[transition-state theory on r²SCAN+rVV10] bare W(110) slab, (cyclopentadienyl)tris(dimethylamido)hafnium adsorbed on a full inhibitor layer of butanal (bound by butanal → C4H7O* + ½ H2; 4.0 per nm²), lateral cell area: 1.48 nm² (remark: not checked against measurements; with estimated vibrations): log10 k_des (k_des in s⁻¹) for desorption of the intact molecule at 150 °C = 12.1
[hybrid DFT (HSE06)] aluminum and scandium co-doped monoclinic Hf0.5Zr0.5O2 (P21/c) on 6.25% and 6.25% of cation sites respectively, with 3.12% of O sites vacant for charge compensation, fully relaxed, single Hf14Zr14Al2Sc2O62 SQS (remark: not checked against measurements): average ion-clamped dielectric constant ε_∞ = 4.27
[hybrid DFT (HSE06)] monoclinic HfO2 (P21/c), Sr on Hf's site, in its lowest form at each charge (remark: not checked against measurements): formation energy change ΔE_form at the VBM for defect charge -2 and a -1.5% hydrostatic change in cell volume = 284 meV, formation energy change ΔE_form at the VBM for defect charge -2 and a +1.5% hydrostatic change in cell volume = -277 meV, change in defect formation energy at -2% biaxial strain in the (001) plane for charge state -2, with the Fermi level at the VBM = 680 meV, change in defect formation energy at +2% biaxial strain in the (001) plane for charge state -2, with the Fermi level at the VBM = -608 meV, change in defect formation energy at -1% strain under uniaxial stress along [100], charge state -2, Fermi level at the VBM = 156 meV, change in defect formation energy at +1% strain under uniaxial stress along [100], charge state -2, Fermi level at the VBM = -163 meV
[a mean-field microkinetic model on optB88-vdW//rev-vdW-DF2 (worse than guessing on published processes)] thermal atomic layer deposition of TiAl on the Al-terminated (110) surface of γ-TiAl by sequential exposure to Ti(CH3)Cl3 and Al(CH3)3, doses: 10 Pa for 2 s then 100 Pa for 10 s, with 5 s purges (remark: this model missed its lab check; growth from the precursor alone may be false; the model has no sink for the precursor's carbon, so any that stays limits growth; saturation is unsure, as dense layers rebuild the surface; no growth of TiAl, with solid TiC favoured; that may be false, as this functional puts deposition too far uphill; the precursor alone deposits more if its residues can form a compound; not yet steady): net Al atom uptake per ALD cycle at 200 °C = 0.036 atoms/nm², net Ti atom uptake per ALD cycle at 200 °C = 0.14 atoms/nm², net Al atom uptake per ALD cycle at 300 °C = 0.025 atoms/nm², net Ti atom uptake per ALD cycle at 300 °C = 0.00 atoms/nm²
[rev-vdW-DF2] surface-bound SiF on the mixed Ni/Si-terminated (111) plane of NiSi, simulation cell of 1.16 nm² in the surface plane: work function at a coverage of 0.9 per nm² = 5.15 eV, q_Bader per adsorbate (average, 0.9 nm⁻²) = -0.03 e, work function at a coverage of 3.5 per nm² = 5.70 eV, q_Bader per adsorbate (average, 3.5 nm⁻²) = 0.01 e, work function at a coverage of 6.9 per nm² = 6.20 eV, q_Bader per adsorbate (average, 6.9 nm⁻²) = 0.06 e
[ωB97M-V//ωB97X-D3(BJ)] gaseous InMeF(dmp), name: (3-dimethylaminopropyl)fluoro(methyl)indium (remark: not checked against measurements; the ion is at best metastable; a dipole-bound anion wouldn't show in this basis): adiabatic EA (anion rearranges during geometry optimization) = -0.14 eV
[ωB97M-V//ωB97X-D3(BJ)] dissociation of gaseous Co(CO)(NO)(OH2) into Co(CO)(NO) and H2O (remark: not checked against measurements; spin-contaminated): bond strength (BDE, 0 K) = 0.75 eV
[RPBE at r²SCAN's lattice] beta-Si3N4 (P63/m), Mg on Si's site next to Si on N's site, charge +1, Cs symmetry: defect bond length d_Si-N (shortest) = 1.906 Å